{"formula": "NbVC", "sg": "P3m1", "case": "+4.5% biaxial strain in the (11-20) plane", "xc": "vdW-DF-cx", "atomic volume [Å³ per atom]": 13.2}
{"formula": "2H delafossite CuInO₂", "case": "+2.4% equibiaxial strain in (0001)", "xc": "GGA-PBE", "length of lattice vector a [angstrom]": 3.440, "c-axis lattice parameter [angstrom]": 11.47, "volumetric mass density [g/cm3]": 5.940, "average nearest-neighbour interatomic distance [angstrom]": 1.940, "shortest center-to-vertex distance in the Cu coordination polyhedron [angstrom]": 1.841, "longest Cu–X distance (X = first-shell neighbor) [angstrom]": 1.841}
{"formula": "SrCu2Ge2", "sg": "I4/mmm", "xc": "WC", "formation enthalpy [eV atom⁻¹]": -0.41}
{"formula": "TaNbC₂", "sg": "P6̄, #174", "xc": "PET-OMat-S (machine-learned potential)", "formation enthalpy [eV atom⁻¹]": -0.16}
{"formula": "As₂Se₃", "sg": "C2/m, #12", "xc": "PBE+D3(BJ)", "remark": "without LO-TO splitting", "ω_max(Γ) [cm-1]": 241}
{"formula": "HfTi₂VS₈", "sg": "Pmmm, #47", "xc": "GGA-PBE", "net spin moment [μ_B/atom]": 0.08}
{"formula": "LaNi₂Sn₂", "sg": "I4/mmm, #139", "xc": "WC", "DOS near EF (about ±0.2 eV) [states/eV per atom]": 0.820}
{"formula": "Mg₂Cd₂HgS₅", "sg": "R3m, #160", "xc": "GGA-PBEsol", "theoretical lowest direct bandgap [eV]": 0.872}
{"formula": "PbGe₁₅", "sg": "P3m1, #156", "xc": "rSCAN", "remark": "doubtful: it includes the strain energy of another functional's geometry", "formation enthalpy [eV atom⁻¹]": 0.08}
{"formula": "La₂YAl₃O₉", "sg": "P4/mmm, #123", "xc": "GGA-PBE", "remark": "without LO-TO splitting", "ω_max(Γ) [cm-1]": 791}
{"formula": "Mg₇La", "sg": "P4/mmm, #123", "case": "-1% equibiaxial strain in (001)", "xc": "PBE+SOC", "D(EF) [states/eV per atom]": 0.534}
{"formula": "Co₄V₄Si₇", "sg": "I4/mmm, #139", "xc": "GGA-PBE", "net spin moment [μ_B/atom]": 0.00}
{"formula": "BiAlO3", "sg": "R3m", "xc": "HSE06@PBE", "theoretical E_gap [eV]": 4.02}
{"formula": "TiIr₃O₈", "sg": "Cmmm, #65", "case": "uniaxially strained by -2% along [001]", "xc": "RPBE", "remark": "doubtful: the average over energy may be far from the value at the Fermi level itself, and can even change the other way", "DOS near EF (about ±0.4 eV) [states/eV per atom]": 0.410}
{"formula": "IrPt", "sg": "Pm3̄m, #221", "case": "using the CoPt cell parameters", "xc": "GGA-PBE", "DOS near EF (about ±0.2 eV) [states/eV per atom]": 1.339}
{"formula": "Mg₂PI", "sg": "R3m, #160", "xc": "PBE+D3(BJ)", "formation enthalpy [eV atom⁻¹]": -0.68}
{"formula": "Ge₂SiC", "sg": "P4̄m2, #115", "case": "-1% equibiaxial strain in (100)", "xc": "optB86b-vdW", "atomic volume [Å³ per atom]": 16.3}
{"formula": "TaNbO5", "sg": "P21/m", "case": "at 8 GPa", "xc": "GGA-PBEsol", "hole conductivity effective mass (directional harmonic mean) [mₑ]": 2.029}
{"formula": "Hg₃SeTe₂", "sg": "Imm2, #44", "xc": "PET-MAD-S 1.6 (machine-learned potential)", "remark": "without LO-TO splitting", "ω_max(Γ) [cm-1]": 160}
{"formula": "Sc₃AlO₆", "sg": "Cm, #8", "case": "uniaxially strained by -0.8% along [010]", "xc": "rigid-ion Morse (force field)", "atomic volume [Å³ per atom]": 11.3}
{"formula": "HfZrGe2O8", "sg": "Pm", "xc": "r²SCAN", "average distance from the Ge site to its 5 nearest neighbors [angstrom]": 1.844}
{"formula": "RbCl", "sg": "Pm3̄m, #221", "case": "[110] axis strained by +3.6%, remaining dimensions unchanged", "xc": "HSE06@PBE", "theoretical lowest direct bandgap [eV]": 6.303, "measured": "unstrained RbCl (Fm-3m): band gap 8.3 eV"}
{"formula": "Sr₂ZrTiO₆", "sg": "P4/mmm, #123", "case": "at p = 6 GPa", "xc": "PBE0", "theoretical E_gap [eV]": 4.68}
{"formula": "SnGeSe₂", "sg": "Cm, #8", "xc": "revPBE", "atomic volume [Å³ per atom]": 28.1}